Sc2MnPt9 [P4/mmm], H_i^{0}, 24-atom cell, from the pure elements by LDA (remark: doubtful: it includes the strain energy of another functional's geometry) → defect formation energy -0.09 eV
Zr4GaC2 [Cmcm], Zr_Ga^{0}, 42-atom cell, from the pure elements by HSE06 (remark: doubtful: it includes the strain energy of another functional's geometry) → defect formation energy 3.56 eV
Sr2MoAlO6 [Fm-3m], neutral Al-on-Mo antisite, 40-atom cell, from the pure elements by r2SCAN → defect formation energy -2.96 eV
Sc2PdAg [Fm-3m], Sc_Pd^{0}, 32-atom cell, from the pure elements by MS-B86bl (remark: doubtful: it includes the strain energy of another functional's geometry) → defect formation energy 2.81 eV
Zr5Pb3 [P63/mcm], neutral H interstitial, 32-atom cell, Pb-rich by vdW-DF-C09 (remark: doubtful: it includes the strain energy of another functional's geometry) → defect formation energy -0.61 eV
BaAu2Ga2 [I4/mmm], H_i^{0}, 25-atom cell, from the pure elements by PBEsol → defect formation energy -0.09 eV
Ir5Co3 [Cmmm], Co_Ir^{0} (site 1 of 3), 32-atom cell, Ir-rich by PBEsol → defect formation energy -0.19 eV
Hg2Zn3Se2Te3 [Cm], Hg_Zn^{0} (site 3 of 3), 30-atom cell, from the pure elements by HSE06 → defect formation energy 0.89 eV
KAgC2 [P4/mmm], K_i^{0}, 32-atom cell, from the pure elements by LDA (remark: doubtful: it includes the strain energy of another functional's geometry) → defect formation energy -0.52 eV
LaAgGa6 [P4/mmm], V_La^{0}, 32-atom cell, from the pure elements by HSE06 (remark: doubtful: it includes the strain energy of another functional's geometry) → defect formation energy 3.91 eV
Zn2PBr [I-42d], H_i^{0}, 32-atom cell, from the pure elements by r2SCAN → defect formation energy 1.81 eV
RbInBiH [R3m], V_H^{0}, 32-atom cell, from the pure elements by r2SCAN → defect formation energy 0.51 eV
CuBi3O6 [P2/m], Li_i^{0}, 40-atom cell, from the pure elements by MS0 (remark: doubtful: it includes the strain energy of another functional's geometry) → defect formation energy -1.46 eV
TiTaNb2C3 [R3m], V_Ti^{0}, 28-atom cell, from the pure elements by r2SCAN → defect formation energy 6.56 eV
Ag3In7Sn2 [P3m1], neutral In-on-Sn antisite (next to 3 Ag, 3 In and 6 Sn), 36-atom cell, from the pure elements by PET-MAD-S 1.6 (machine-learned potential) → defect formation energy -0.22 eV
OsTlO3 [R-3], neutral Tl-on-Os antisite, 40-atom cell, from the pure elements by MACE-MPA-0 (machine-learned potential) → defect formation energy 0.52 eV
Cd3ZnS2Te2 [Pmm2], Te_Cd^{0} (next to 4 S), 32-atom cell, from the pure elements by PET-OMat-S (machine-learned potential) → defect formation energy 3.06 eV
Sn4GeTe5 [C2/m], Sn_Te^{0} (site 1 of 3), 30-atom cell, from the pure elements by HSE06 (remark: doubtful: it includes the strain energy of another functional's geometry) → defect formation energy 1.54 eV
Ca2AgIn [Fm-3m], Ag_In^{0}, 32-atom cell, from the pure elements by r2SCAN → defect formation energy 0.48 eV
In2Ga2PAs3 [Pm], F_i^{0}, 32-atom cell, from the pure elements by HSE06 (remark: doubtful: it includes the strain energy of another functional's geometry) → defect formation energy -1.56 eV
Ta5W3 [P4/mmm], W_Ta^{0} (site 2 of 3), 32-atom cell, Ta-rich by AM05 (remark: doubtful: it includes the strain energy of another functional's geometry) → defect formation energy 0.15 eV
LaYCu2O2Te2 [P4mm], Cu_Y^{0}, 32-atom cell, from the pure elements by PBEsol → defect formation energy 6.65 eV
Y2HfZrN4 [P2/m], Y_Hf^{0}, 32-atom cell, from the pure elements by r2SCAN → defect formation energy 0.06 eV
Ca3TaN3 [Cmcm], Ta_i^{0}, 28-atom cell, from the pure elements by LDA (remark: doubtful: it includes the strain energy of another functional's geometry) → defect formation energy 4.31 eV
TaW4S9Te [R3m], F_i^{0}, 45-atom cell, from the pure elements by HSE06 (remark: doubtful: it includes the strain energy of another functional's geometry) → defect formation energy 0.17 eV
FrMnO6At [P312], neutral Mn interstitial, 27-atom cell, from the pure elements by BEEF-vdW (remark: not the ground state; doubtful: it includes the strain energy of another functional's geometry) → defect formation energy 1.14 eV
K2AcBiSe4 [P2/m], Se_i^{0}, 32-atom cell, from the pure elements by HSE06 (remark: doubtful: it includes the strain energy of another functional's geometry) → defect formation energy 0.58 eV
Cu2CoSiO5 [C2/m], neutral Si-on-Co antisite, 36-atom cell, from the pure elements by PBEsol → defect formation energy -3.41 eV
Ru4Ge3Si3 [C2], V_Si^{0} (8-fold site), 40-atom cell, from the pure elements by HSE06 (remark: doubtful: it includes the strain energy of another functional's geometry) → defect formation energy 4.32 eV
TaWMoP3 [Pmm2], Ta_i^{0}, 48-atom cell, from the pure elements by PBEsol → defect formation energy 6.61 eV
Mg2Sc2Au2AgZn [P-4m2], Au_Zn^{0}, 32-atom cell, from the pure elements by PET-MAD-S 1.6 (machine-learned potential) → defect formation energy -0.81 eV
Tl4ZrTe4 [C2/m], O_i^{0}, 27-atom cell, from the pure elements by HSE06 (remark: doubtful: it includes the strain energy of another functional's geometry) → defect formation energy -1.85 eV